Simulation summary

| Formula | Symmetry | System | Theory | Remark | Result |
|---|---|---|---|---|---|
| bcc elemental iron | - | monovacancy (v_Fe) | RPBE | this method missed its lab check | relaxation volume -1.6 Å³; slope of the formation energy with tensile biaxial strain in the (110) plane 20 meV/%; slope of the formation energy with tensile strain under uniaxial stress along [100] 5 meV/% |
| zinc-blende indium monophosphide | F-43m, #216 | interstitial Ge (Ge_i), at the energy minimum of the migration path | DFT (PBEsol) | the same calculation in r2SCAN missed its lab check | relaxation volume (charge +2, Fermi level at the valence band top) 24.6 Å³; relaxation volume (charge +2, Fermi level at the conduction band bottom) 50.3 Å³ |